formula	case	theory	remark	activation barrier from the adsorbed reactant [eV]	reverse activation barrier from the separately adsorbed products [eV]	energy of the transition state less that on the clean surface, both relative to the gas [eV]
the reaction CH3OH* → CH3O* + H* on Ru(0001) precovered with 2.9 PF3 per nm²	1.02 nm² cell	optB88-vdW//rev-vdW-DF2	the same calculation in rev-vdW-DF2 missed its lab check on clean surfaces' barriers	0.97	1.45	-0.02
CH₃CH₂I* → C₂H₅* + I* on Rh(111) already carrying 6.0 × 10¹⁴ Cl adatoms/cm²	1.01 nm² cell	r²SCAN+rVV10//rev-vdW-DF2	the same calculation in rev-vdW-DF2 missed its lab check on clean surfaces' barriers; the slab's lower magnetic state isn't used	0.95	1.79	0.90